DFT results

According to rev-vdW-DF2, SiBr2I2 on the silicon-terminated (021) surface of C49-phase TiSi2 (lattice parameters a < c < b) (remark: some starts fell apart, so it may be short-lived) has a d_max(Br-Si) within the adsorbate of 2.23 Å and a silicon–iodine bond length in the adsorbate of 2.46 Å.